amorphous indium-zinc oxide (1:1 In:Zn), Zn atom (neighbours O at 1.93, 1.95 and 1.97 Å; nearest metal Zn at 2.74 Å; 1.89 Å from the defect) at an O vacancy (charge +1; the missing O was bonded to 1 In and 2 Zn; nearest metals Zn at 1.7 Å, Zn at 1.9 Å, In at 2.1 Å, Zn at 3.4 Å and Zn at 3.5 Å); HSE06 on r2SCAN geometries (remark: a learned potential made the glass; this form is never the stable one in HSE06); s-channel spin population in the atom's projector augmented-wave sphere 0.026 electrons; l = 1 projected spin population in the atom's PAW augmentation sphere 0.037 electrons; n$_{d}$↑ − n$_{d}$↓ in the atom's PAW sphere 0.003 electrons